Computed values

Within DFT-r2SCAN, a Ga atom (bonded to 5 O; 3.67 Å from the defect) at interstitial H (charge +1; as a hydroxyl; nearest metals Ga at 2.3 Å, Ga at 2.7 Å, In at 2.8 Å, Zn at 2.9 Å and In at 3.0 Å) in amorphous InGaZnO4 cooled from the melt at 3 K/ps (remark: such values missed their lab check; a learned potential made the glass; includes a lasting rearrangement of the glass) is found to have a quadrupole coupling C_Q of ⁷¹Ga of 14.1 MHz and a field-gradient asymmetry η of 0.58.